DFT results

Task: estimate the DFT-r2SCAN result for Mg2ZnBeTe4 in I-4.
Answer: bulk modulus B0 45 GPa

Q: What does r2SCAN+rVV10 give for NaLiTlMgSbSe4 in P63mc?
A: The total magnetic moment per atom is 0.0 μB/atom.

Task: estimate the an optimally tuned hybrid (PBE-based) result for BeSiAs2 in P-4m2.
Answer: tuned fraction of short-range exact exchange 26.8 % and spread of the Wannier function used for tuning 2.92 Å²

Q: What does DFT-r2SCAN give for KAg3GaTa3O12 in R-3m?
A: The volume is 14 A^3/atom.

Task: estimate the r2SCAN+rVV10 result for the Sc2HfPt3SnSb2 (0 0 1) surface in I-4m2.
Answer: ionization potential (semilocal DFT) 4.19 eV and depth of the conduction band minimum below the vacuum level in semilocal DFT 3.38 eV

Q: What does DFT-r2SCAN give for the Zr4BN (1 0 0) surface in P-4m2?
A: The specific surface energy is 2.1 J/m^2.

Task: estimate the DFT-r2SCAN result for Sc3Hf2B4C2H2 in R-3m.
Answer: volume 11 A^3/atom

Task: estimate the r2SCAN+rVV10 result for cadmium sulfide in R-3.
Answer: formation enthalpy -0.7 eV atom⁻¹
As measured, CdS (hexagonal, P63mc) has a formation enthalpy of -161.9 kJ/mol.